{"formula": "PbZn3Hg2S5Se", "sg": "Cm", "xc": "PBEsol", "lowest q = 0 optical phonon frequency ν_opt (minus sign if imaginary) [cm⁻¹]": 19.79}
{"formula": "MgNbSb", "sg": "P4/nmm", "xc": "HSE06", "calculated band-gap energy [eV]": 0.00}
{"formula": "SnBi4S7", "sg": "P-3m1", "case": "-1.2% uniaxial strain along [11-20]", "xc": "r2SCAN+rVV10", "remark": "without LO-TO splitting", "highest optical phonon frequency at Γ [cm⁻¹]": 269}
{"formula": "BaO4IBr", "sg": "Aea2", "xc": "r2SCAN+D3(BJ)-ATM", "average ε∞": 3.568, "mean long-wavelength refractive index": 1.889}
{"formula": "Ti5W4", "sg": "P-3m1", "xc": "r²SCAN", "e-ph resistivity at 300 K (I ∥ ab) [μΩ cm]": 65.01, "phonon-limited resistivity along the c axis at 300 K [μΩ cm]": 55.31, "total EPC strength λ": 1.075, "mean free path of electrons at 300 K [nm]": 1.975}
{"formula": "PtNi5", "sg": "P-6m2", "case": "+1.5% biaxial strain in the (0001) plane, other dimensions held", "xc": "PBEsol", "net spin moment [Bohr magnetons per atom]": 0.63}
{"formula": "BaLaNi2Bi2", "sg": "P-3m1", "xc": "HSE06", "lowest q = 0 optical phonon frequency ν_opt (minus sign if imaginary) [cm⁻¹]": 54.62}
{"formula": "Y2CuGe", "sg": "Amm2", "xc": "r²SCAN", "V/N [Å3/atom]": 22.6}
{"formula": "LaLuAg2Cu2Zn6", "sg": "Imm2", "case": "+1.6% biaxial strain in the (010) plane", "xc": "r²SCAN", "V/N [Å3/atom]": 17.5}
{"formula": "Ag6In", "sg": "C2/m", "xc": "PBEsol", "V/N [Å3/atom]": 17.3}
{"formula": "BaAg2SiSe4", "sg": "I-42m", "case": "+1.5% biaxial strain in the (001) plane", "xc": "PET-OMAD-S (machine-learned potential)", "strain energy Es [meV per atom]": 2.681, "direction-averaged in-plane stress σip (positive for tension) [GPa]": 1.157}
{"formula": "rock-salt aluminium nitride", "case": "+0.5% biaxial strain in the (001) plane", "xc": "PBEsol on HSE06 bands + SOC", "isotropic average of the electron mobility at T = 300 K [cm²/(V s)]": 755.4, "mean μe in the strained plane at 300 K [cm²/(V s)]": 836.6, "μe,⊥(300 K) along the strain-plane normal [cm²/(V s)]": 592.9, "μh (300 K, directional average) [cm²/(V s)]": 85.77, "average μh in the strain plane at 300 K [cm²/(V s)]": 87.38, "component of the hole mobility tensor normal to the strained plane at 300 K [cm²/(V s)]": 82.54, "experimental value": "unstrained AlN (P63mc): electron mobility 426 cm²/(V s); unstrained AlN (wurtzite, P63mc): hole mobility 14 cm²/(V s) (300 K, intrinsic)"}